Calculated properties

InAl<sub>3</sub>C<sub>3</sub> (P-6m2, No. 187) by MACE-MPA-0 (machine-learned potential) => formation energy 0.27 eV/atom
SnSiO<sub>4</sub> (P2<sub>1</sub>, No. 4) by PBE (remark: doubtful) => formation energy -2.00 eV/atom
W2Mo2S7Se (P3m1) by r2SCAN+D3(BJ) => formation energy -0.97 eV/atom
BiSbSeTe<sub>2</sub> (C2/m, No. 12), sheet, 1-layer-thick film by PBE+D3(BJ) => formation energy -0.16 eV/atom
Pb<sub>3</sub>CdTe<sub>4</sub> (R-3m, No. 166) by PBEsol => formation energy -0.34 eV/atom
RuNiSi2 (Pmn21) by PET-OMat-S (machine-learned potential) => formation energy -0.55 eV/atom
Bi<sub>2</sub>ScFeO<sub>6</sub> (R3, No. 146) by PBEsol => formation energy -1.85 eV/atom
AgCuSn (I4/mmm, No. 139) by PBEsol => formation energy 0.01 eV/atom
Ga<sub>2</sub>Al<sub>3</sub>P<sub>2</sub>As<sub>3</sub> (Imm2, No. 44) by TPSS (remark: doubtful: it includes the strain energy of another functional's geometry) => formation energy -0.47 eV/atom
titanium dioxide (Pnma, No. 62) by SevenNet-l3i5 (machine-learned potential) => formation energy -3.04 eV/atom; vs measured: TiO2 (phase not stated): formation enthalpy = -944.7 kJ/mol (298 K)
W2Si3C5 (P3m1) by PBE => formation energy 0.20 eV/atom
sodium selenate (Fddd, No. 70) by PBE => formation energy -1.37 eV/atom; vs measured: formation enthalpy = -258 kcal/mol, or -1.6 eV/atom (298 K)